Simulation summary

HSE06 predicts that HfWO5 in Amm2 has a calculated E_gap of 1.19 eV.
rVV10 gives InGa7Se6S2 in P3m1 (+2% [11-20] uniaxial strain) (remark: doubtful: the gap is so narrow that the bands may be crossed or inverted) a calculated E_gap of 0.14 eV.
HSE06+D3(BJ) predicts that HfSnPt2Se8 in P2/m has a calculated E_gap of 0.50 eV.
optB88-vdW gives GaIn3Sb3As in Pmm2 a calculated E_gap of 0.00 eV.
PBEsol gives cubic spinel ZnIn2O4 a calculated E_gap of 1.27 eV.
HSE06 gives Sr2CaSbBr2Cl in P4/mmm a calculated E_gap of 2.24 eV.
HSE06 gives InAlPAs in P3m1 (P = 3 GPa) a calculated E_gap of 2.16 eV.
PBEsol gives CaMg2Se3 in Immm a calculated E_gap of 2.17 eV.
r2SCAN+D3(BJ) gives KAgSe in P4/nmm a calculated E_gap of 0.99 eV.
HSE12 predicts that Cs2Sr2PBi in P4mm (+3% (100) biaxial strain) has a calculated E_gap of 1.47 eV.
HSE06 predicts that TiV2CN2 in I4mm has a calculated E_gap of 0.00 eV.
HSEsol gives NiIn4 in Pm-3m a calculated E_gap of 0.00 eV.
GW (G0W0@HSE06) predicts that Ag4S3O3 in P1 (+2% biaxial strain in the (100) plane) (remark: doubtful) has a calculated E_gap of 0.86 eV.
r2SCAN+rVV10 predicts that MgCd2ZnO4 in P3m1 has a calculated E_gap of 0.47 eV.
HSE06 predicts that CdSnZn2Te4 in I-4 has a calculated E_gap of 0.91 eV.
r2SCAN+rVV10 gives ZrNi4Zn in F-43m a calculated E_gap of 0.00 eV.